densified amorphous SiO2, one triplet O2 molecule, at one cell's bottleneck, in a ring of 9 Si and 9 O atoms, centred 2.08 Å from the nearest atom of the undisturbed glass, closest contact O to O 2.34 Å, at the transition state; r2SCAN+rVV10 (remark: the glass is a bond-switching model; the search can miss sites where the gas takes an electron or reacts; a lower path may be missing); sum of the net Bader charges of the molecule's atoms -0.06 e; molecular spin population as a fraction of that of the isolated molecule 0.97; molecular bond length 1.226 Å; displacement of the most displaced atom of the amorphous host 0.43 Å; deformation energy of the glass 0.61 eV
Si27C18O45H54 model of porous organosilicate glass (SiCOH) with two methyls for every three silicon atoms, one H2O molecule, most favorable site in one cell, center to nearest glass atom 2.34 Å before insertion, shortest contact after insertion 1.99 Å for H–O, no thermal motion; r2SCAN+rVV10 (remark: the glass is a bond-switching model); sum of the net Bader charges of the molecule's atoms -0.03 e; longest intramolecular bond length 0.970 Å; displacement of the most displaced atom of the amorphous host 0.24 Å; deformation energy of the glass 0.04 eV